{"formula": "cubic AlCuCoIr", "sg": "F4̄3m", "xc": "PET-OMat-S (machine-learned potential)", "remark": "without LO-TO splitting", "highest-frequency Γ mode without LO–TO splitting [cm-1]": 318}